DFT results

Crystal, Case, Functional, Remark, Peak energy of the O K-edge absorption (5th of 5 peaks) [eV]
a-Ga-Zn-O (cation ratio Ga:Zn = 5:1), "O atom (neighbours Ga at 1.79 Å (which has 4 O), Zn at 1.94 Å (5 O), Ga at 1.97 Å (6 O)), quenched sample no. 3, free of defects, convolved with a 1 eV broadening function, energies calibrated on the observed peak of ZnO", LAK with a full core hole on r2SCAN geometries, such values missed their lab check; a learned potential made the glass, 547.0
a-In-Zn-O (cation ratio In:Zn = 5:1), "O atom (neighbours In at 2.08 Å (which has 6 O), In at 2.22 Å (6 O), Zn at 2.25 Å (5 O), In at 2.27 Å (6 O)), quenched sample no. 2, free of defects, convolved with a 1 eV broadening function, energies calibrated on the observed peak of ZnO", r2SCAN with half a core hole, such values missed their lab check; a learned potential made the glass, 543.2
amorphous In-Ga oxide (In:Ga = 3:1), "O atom (neighbours Ga at 1.86 Å (which has 4 O), Ga at 2.09 Å (6 O), In at 2.19 Å (6 O), In at 2.40 Å (6 O)), defect-free, quenched sample 6, rearranged to a lower form, 1 eV broadening, energy scale calibrated to ZnO's measured peak", r2SCAN with half a core hole, such values missed their lab check; a learned potential made the glass, 546.0
a-In-Zn-O (cation ratio In:Zn = 1:1), "O atom (neighbours Zn at 1.95 Å (which has 4 O), In at 2.07 Å (5 O), In at 2.14 Å (6 O), In at 2.25 Å (5 O); 2.55 Å from the defect) at an O vacancy (charge 0; the missing O was bonded to 3 In and 1 Zn; nearest metals Zn at 1.6 Å, In at 2.0 Å, In at 2.0 Å, In at 2.9 Å and In at 3.1 Å), broadened by 1 eV, energy scale aligned to the experimental peak of ZnO", LAK with a full core hole on r2SCAN geometries, such values missed their lab check; a learned potential made the glass, 547.2
amorphous phase of In-Ga-Zn-O with 2:1:1 cation stoichiometry, "O atom (neighbours Ga at 1.82 Å (which has 4 O), In at 2.13 Å (5 O), Zn at 2.21 Å (5 O), In at 2.45 Å (6 O)), quenched sample no. 5, free of defects, convolved with a 1 eV broadening function, energies calibrated on the observed peak of ZnO", LAK with a full core hole on r2SCAN geometries, such values missed their lab check; a learned potential made the glass, 543.1
a-In-Zn-O (cation ratio In:Zn = 2:1), "O atom (neighbours Zn at 2.06 Å (which has 4 O), In at 2.12 Å (5 O), In at 2.16 Å (5 O), In at 2.52 Å (6 O); 1.9 Å from the defect) at an O vacancy (charge +2; the missing O was bonded to 3 In; nearest metals In at 1.9 Å, In at 2.2 Å, In at 2.5 Å, In at 3.0 Å and In at 3.2 Å), broadened by 1 eV, energy scale aligned to the experimental peak of ZnO", r2SCAN with a full core hole, such values missed their lab check; a learned potential made the glass, 546.2
amorphous In-Ga-Zn oxide (In:Ga:Zn = 2:2:1), "O atom (neighbours Zn at 1.91 Å (which has 4 O), Zn at 1.95 Å (5 O), In at 2.05 Å (5 O)), defect-free, quenched sample 5, rearranged to a lower form, 1 eV broadening, energy scale calibrated to ZnO's measured peak", r2SCAN with half a core hole, such values missed their lab check; a learned potential made the glass, 546.7
a-Ga-Zn-O (cation ratio Ga:Zn = 2:1), "O atom (neighbours Ga at 1.84 Å (which has 4 O), Zn at 1.92 Å (5 O), Zn at 2.02 Å (4 O), Zn at 2.18 Å (4 O)), quenched sample no. 6, free of defects, convolved with a 1 eV broadening function, energies calibrated on the observed peak of ZnO", r2SCAN with a full core hole, such values missed their lab check; a learned potential made the glass, 545.5